First-principles data

When the Kr–La pair (neutral atoms, isolated) (for the lowest-energy unrestricted determinant found) is calculated with scalar-relativistic MP2 (remark: unlike r2SCAN's), the number of excess majority-spin electrons at a distance of 1.2 Å is 1, the number of excess majority-spin electrons at a distance of 1.6 Å is 1, the number of excess majority-spin electrons at a distance of 3 Å is 1, the number of excess majority-spin electrons at a distance of 3.25 Å is 1 and the number of excess majority-spin electrons at a distance of 3.5 Å is 1.

When the Al–Ir pair (neutral atoms, isolated) (for the lowest-energy unrestricted determinant found) is calculated with scalar-relativistic Hartree-Fock (remark: unlike r2SCAN's), the number of excess majority-spin electrons at a distance of 0.4 Å is 2, the number of excess majority-spin electrons at a distance of 1 Å is 2, the number of excess majority-spin electrons at a distance of 1.1 Å is 2, the number of excess majority-spin electrons at a distance of 1.2 Å is 2 and the number of excess majority-spin electrons at a distance of 1.5 Å is 2.

We ran scalar-relativistic MP2 on the Ca–La pair (neutral atoms, isolated) (for the lowest-energy unrestricted determinant found) (remark: unlike r2SCAN's) and found that its number of excess majority-spin electrons at a distance of 0.4 Å is 3, its number of excess majority-spin electrons at a distance of 0.45 Å is 3, its number of excess majority-spin electrons at a distance of 1.4 Å is 3, its number of excess majority-spin electrons at a distance of 2 Å is 1 and its number of excess majority-spin electrons at a distance of 2.6 Å is 1.

When an isolated pair of neutral In and Ta atoms (lowest electronic state found, spin-unrestricted) is calculated with scalar-relativistic CCSD(T) (remark: unlike r2SCAN's), the number of excess majority-spin electrons at a distance of 1.6 Å is 2, the number of excess majority-spin electrons at a distance of 1.8 Å is 0.00, the number of excess majority-spin electrons at a distance of 2 Å is 0.00, the number of excess majority-spin electrons at a distance of 2.2 Å is 0.00 and the number of excess majority-spin electrons at a distance of 2.4 Å is 4.

When an isolated pair of neutral Ne and Xe atoms (lowest electronic state found, spin-unrestricted) is calculated with scalar-relativistic r²SCAN, the number of excess majority-spin electrons at a distance of 1.8 Å is 0.00, the number of excess majority-spin electrons at a distance of 2 Å is 0.00, the number of excess majority-spin electrons at a distance of 2.2 Å is 0.00, the number of excess majority-spin electrons at a distance of 2.4 Å is 0.00, the number of excess majority-spin electrons at a distance of 2.6 Å is 0.00 and the number of excess majority-spin electrons at a distance of 2.8 Å is 0.00.

We ran scalar-relativistic r²SCAN on the Ti–Ru pair (neutral atoms, isolated) (for the lowest-energy unrestricted determinant found) and found that its number of excess majority-spin electrons at a distance of 0.8 Å is 0.00, its number of excess majority-spin electrons at a distance of 0.9 Å is 0.00, its number of excess majority-spin electrons at a distance of 1 Å is 0.00, its number of excess majority-spin electrons at a distance of 1.1 Å is 0.00, its number of excess majority-spin electrons at a distance of 1.2 Å is 0.00 and its number of excess majority-spin electrons at a distance of 1.3 Å is 0.00.

We ran scalar-relativistic r²SCAN on the Rb–Cs pair (neutral atoms, isolated) (for the lowest-energy unrestricted determinant found) and found that its number of excess majority-spin electrons at a distance of 0.9 Å is 0.00, its number of excess majority-spin electrons at a distance of 1 Å is 0.00, its number of excess majority-spin electrons at a distance of 1.2 Å is 2, its number of excess majority-spin electrons at a distance of 1.5 Å is 2, its number of excess majority-spin electrons at a distance of 1.6 Å is 0.00 and its number of excess majority-spin electrons at a distance of 1.8 Å is 0.00.

When the Y–Tc pair (neutral atoms, isolated) (for the lowest-energy unrestricted determinant found) is calculated with scalar-relativistic LDA (remark: unlike r2SCAN's), the number of excess majority-spin electrons at a distance of 0.4 Å is 2.

We ran scalar-relativistic r²SCAN on the Be–N pair (neutral atoms, isolated) (for the lowest-energy unrestricted determinant found) and found that its number of excess majority-spin electrons at a distance of 0.6 Å is 1, its number of excess majority-spin electrons at a distance of 0.7 Å is 1, its number of excess majority-spin electrons at a distance of 0.8 Å is 1, its number of excess majority-spin electrons at a distance of 0.9 Å is 1, its number of excess majority-spin electrons at a distance of 1 Å is 1 and its number of excess majority-spin electrons at a distance of 1.1 Å is 1.

We ran scalar-relativistic r²SCAN on the Li–Hg pair (neutral atoms, isolated) (for the lowest-energy unrestricted determinant found) and found that its number of excess majority-spin electrons at a distance of 0.9 Å is 1, its number of excess majority-spin electrons at a distance of 1 Å is 1, its number of excess majority-spin electrons at a distance of 1.1 Å is 1, its number of excess majority-spin electrons at a distance of 1.2 Å is 1, its number of excess majority-spin electrons at a distance of 1.3 Å is 1 and its number of excess majority-spin electrons at a distance of 1.4 Å is 1.

We ran scalar-relativistic r²SCAN on an isolated pair of neutral Sr and Re atoms (lowest electronic state found, spin-unrestricted) (remark: spin-contaminated, so the true ground state's may differ) and found that its number of excess majority-spin electrons at a distance of 2.4 Å is 3 and its number of excess majority-spin electrons at a distance of 2.6 Å is 3.

When the Co–Os pair (neutral atoms, isolated) (for the lowest-energy unrestricted determinant found) is calculated with scalar-relativistic r²SCAN, the number of excess majority-spin electrons at a distance of 1.4 Å is 1, the number of excess majority-spin electrons at a distance of 1.5 Å is 5, the number of excess majority-spin electrons at a distance of 1.6 Å is 5, the number of excess majority-spin electrons at a distance of 1.8 Å is 5 and the number of excess majority-spin electrons at a distance of 2 Å is 5.

When the S–Ca pair (neutral atoms, isolated) (for the lowest-energy unrestricted determinant found) is calculated with scalar-relativistic r²SCAN, the number of excess majority-spin electrons at a distance of 1.8 Å is 0.00 and the number of excess majority-spin electrons at a distance of 2 Å is 0.00.

We ran scalar-relativistic r²SCAN on the Na–Al pair (neutral atoms, isolated) (for the lowest-energy unrestricted determinant found) and found that its number of excess majority-spin electrons at a distance of 0.35 Å is 0.00, its number of excess majority-spin electrons at a distance of 0.4 Å is 0.00, its number of excess majority-spin electrons at a distance of 0.45 Å is 0.00, its number of excess majority-spin electrons at a distance of 0.5 Å is 0.00, its number of excess majority-spin electrons at a distance of 0.6 Å is 2 and its number of excess majority-spin electrons at a distance of 0.7 Å is 2.

When the S–Kr pair (neutral atoms, isolated) (for the lowest-energy unrestricted determinant found) is calculated with scalar-relativistic ωB97M-V (remark: unlike r2SCAN's), the number of excess majority-spin electrons at a distance of 2.4 Å is 0.00.

We ran scalar-relativistic r²SCAN on the Ti–Sn pair (neutral atoms, isolated) (for the lowest-energy unrestricted determinant found) and found that its number of excess majority-spin electrons at a distance of 2 Å is 4, its number of excess majority-spin electrons at a distance of 2.2 Å is 4 and its number of excess majority-spin electrons at a distance of 2.4 Å is 4.

When the Kr–Mo pair (neutral atoms, isolated) (for the lowest-energy unrestricted determinant found) is calculated with scalar-relativistic r²SCAN, the number of excess majority-spin electrons at a distance of 1.3 Å is 2, the number of excess majority-spin electrons at a distance of 1.4 Å is 4, the number of excess majority-spin electrons at a distance of 1.5 Å is 4, the number of excess majority-spin electrons at a distance of 1.6 Å is 4, the number of excess majority-spin electrons at a distance of 1.8 Å is 4 and the number of excess majority-spin electrons at a distance of 2 Å is 4.

When the Cs–Tl pair (neutral atoms, isolated) (for the lowest-energy unrestricted determinant found) is calculated with scalar-relativistic r²SCAN, the number of excess majority-spin electrons at a distance of 1 Å is 2, the number of excess majority-spin electrons at a distance of 1.1 Å is 2, the number of excess majority-spin electrons at a distance of 1.2 Å is 2, the number of excess majority-spin electrons at a distance of 1.3 Å is 2, the number of excess majority-spin electrons at a distance of 1.4 Å is 2 and the number of excess majority-spin electrons at a distance of 1.5 Å is 2.

When the Lu–Os pair (neutral atoms, isolated) (for the lowest-energy unrestricted determinant found) is calculated with scalar-relativistic ωB97M-V (remark: unlike r2SCAN's), the number of excess majority-spin electrons at a distance of 0.45 Å is 3 and the number of excess majority-spin electrons at a distance of 0.5 Å is 3.

When the Mn–Ru pair (neutral atoms, isolated) (for the lowest-energy unrestricted determinant found) is calculated with scalar-relativistic r²SCAN, the number of excess majority-spin electrons at a distance of 1.2 Å is 3, the number of excess majority-spin electrons at a distance of 1.3 Å is 3, the number of excess majority-spin electrons at a distance of 1.4 Å is 1, the number of excess majority-spin electrons at a distance of 1.5 Å is 1 and the number of excess majority-spin electrons at a distance of 1.6 Å is 3.

We ran scalar-relativistic r²SCAN on the Ba–Ir pair (neutral atoms, isolated) (for the lowest-energy unrestricted determinant found) and found that its number of excess majority-spin electrons at a distance of 1.6 Å is 1, its number of excess majority-spin electrons at a distance of 1.8 Å is 1, its number of excess majority-spin electrons at a distance of 2 Å is 1 and its number of excess majority-spin electrons at a distance of 2.2 Å is 1.

When the He–Au pair (neutral atoms, isolated) (for the lowest-energy unrestricted determinant found) is calculated with scalar-relativistic r²SCAN, the number of excess majority-spin electrons at a distance of 1.4 Å is 1, the number of excess majority-spin electrons at a distance of 1.5 Å is 1, the number of excess majority-spin electrons at a distance of 1.6 Å is 1, the number of excess majority-spin electrons at a distance of 1.8 Å is 1, the number of excess majority-spin electrons at a distance of 2 Å is 1 and the number of excess majority-spin electrons at a distance of 2.2 Å is 1.

We ran scalar-relativistic CCSD(T) on the Hg–Bi pair (neutral atoms, isolated) (for the lowest-energy unrestricted determinant found) (remark: unlike r2SCAN's) and found that its number of excess majority-spin electrons at a distance of 2.4 Å is 1.

We ran scalar-relativistic LDA on the B–Ni pair (neutral atoms, isolated) (for the lowest-energy unrestricted determinant found) (remark: unlike r2SCAN's) and found that its number of excess majority-spin electrons at a distance of 0.5 Å is 1.